a-Ga-Zn-O (cation ratio Ga:Zn = 5:1), Ga atom (bonded to 4 O at 1.85 to 1.88 Å), quenched structure 6, no defects
functional: r2SCAN with semicore states
remark: such values missed their lab check; a learned potential made the glass
gallium-71 quadrupolar coupling C_Q: 15.2 MHz